Simulation summary

[r2SCAN+rVV10] clean Co(0001), surface Co atom (bonded to 9 Co, and to C of the adsorbate; 0.1 Å above the adsorbate-free surface's top heavy atom; one of 2 alike) beside reacted AlEt3 (split into C4H10Al (on Co) and C2H5 (on Co)), adsorbed at a surface density of 1.19 × 10¹⁴ per cm² (remark: other products may be lower): Co-Co bond length (min) = 2.42 angstrom, Co-Co bond length (max) = 2.51 angstrom, cobalt–carbon bond distance to the adsorbate = 2.19 angstrom